Compound & Space group & System & Functional & Remark & Result \\
\hline
monoclinic ordered MgZr$_{0.5}$Ti$_{0.5}$N$_{2}$ & P2/m, No. 10 & neutral $\mathrm{V_{Ti}}$, 48-site supercell, all Δμ = 0 relative to the elemental phases & r²SCAN+D3(BJ) & - & defect formation energy 11.44 eV \\
tetragonal MgMnCr$_{4}$Se$_{8}$ & I-4m2, No. 119 & $\mathrm{Cd_{Cr}}$, site fraction 1/8 & PBEsol+U & - & net spin magnetic moment per cell 30.01 Bohr magnetons; maximum site-projected spin moment 4.445 Bohr magnetons \\
monoclinic Mg$_{2}$Au$_{3}$Ag$_{4}$ & C2/m, No. 12 & neutral $\mathrm{Mg_{i}}$, 36-site supercell, all Δμ = 0 relative to the elemental phases & DFT-PBEsol & doubtful: a label or description may not fit the structure that was computed & defect formation energy 2.01 eV \\
(110)-oriented tetragonal Fe$_{3}$CoNi surface & P4mm, No. 99 & 3.5-Å-thick slab & vdW-DF-C09 & doubtful: it includes the strain energy of another functional's geometry & surface energy σ 3.15 J/m^2 \\
hexagonal CrCoGe & P6$_{3}$/mmc, No. 194 & $\mathrm{Si_{Ge}}$, site fraction 1/12 & DFT-HSE06 & - & substitution energy E$_{sub}$ -0.41 eV \\
(110)-oriented cubic Fr$_{2}$TlRhF$_{6}$ surface & Fm-3m, No. 225 & 13.1-Å-thick slab & r²SCAN+SOC & - & E$_{vac}$ − E$_{CBM}$ 3.13 eV \\
Sr2Au6Ge3 & P31m & - & DFT-r2SCAN & - & near-Fermi-level density of states (DOS, window half-width ≈ 0.4 eV) 0.370 states/eV per atom \\
hexagonal Sr$_{6}$PtBi$_{2}$ & P-62m, No. 189 & neutral $\mathrm{Pt_{Bi}}$, 27-site supercell, all Δμ = 0 relative to the elemental phases & PET-MAD-S 1.6 (machine-learned potential) & - & defect formation energy 1.26 eV \\
Na2SrO2 & P-3m1 & (11-20) surface, 9.4 Å film & DFT (LDA) & doubtful: it includes the strain energy of another functional's geometry & surface energy σ 1.09 J/m^2 \\
(001)-oriented layered perovskite distrontium ruthenate surface & - & 6.3-Å-thick slab & v2-sregTM & - & near-Fermi-level density of states (DOS, window half-width ≈ 0.2 eV) 0.542 states/eV per atom \\
tetragonal CsRb$_{2}$OsO$_{4}$ & I-4m2, No. 119 & $\mathrm{Ru_{Os}}$, site fraction 1/4 & DFT-PBEsol & - & near-Fermi-level density of states (DOS, window half-width ≈ 0.4 eV) 0.465 states/eV per atom; spin polarization around the Fermi energy 58.86 %; net spin magnetic moment per cell 4 Bohr magnetons; maximum site-projected spin moment 0.775 Bohr magnetons \\
Sr2As3P3 & Cm & - & MACE-MPA-0 (machine-learned potential) & - & cell volume per atom 23.9 Å³ per atom \\